With r2SCAN, we obtain for hexagonal Cu1 Ge2 La2 Pd1 (P-6m2) a spectral width of the indefinite-permittivity range of 0.04 eV and a mean ε2 over 800–2500 nm (interband only, no Drude term) of 34.